Computed values

- CuFeO(OH)2F (P21): r2SCAN+rVV10 heat of formation -1.36 eV/atom
- Mn2TiO2F4 (P42nm): r2SCAN+U heat of formation -3.03 eV/atom
- LiTaN2 (R-3m), spin-restricted: r²SCAN heat of formation -1.23 eV/atom
- Ni2F5 (P-1): r2SCAN+U heat of formation -2.00 eV/atom
- Na2PdI4 (P4/m): r2SCAN+rVV10 heat of formation -0.86 eV/atom
- ordered Rb0.5K0.5MgF3 (Fm-3m): r²SCAN heat of formation -3.58 eV/atom
- K2RuH6 (Fm-3m): r²SCAN heat of formation -0.03 eV/atom
- Zr2Nb2Cu3 (P6/mmm): GGA-PBEsol heat of formation -0.09 eV/atom
- Li2HSCl (Pnma): r²SCAN heat of formation -1.30 eV/atom
- CeB2C2 (Pbam): GGA-PBE heat of formation -0.36 eV/atom
- NaAlSn2 (C2221): GGA-PBE heat of formation -0.11 eV/atom
- YHf2TaN4 (P63/mmc): r²SCAN heat of formation -1.71 eV/atom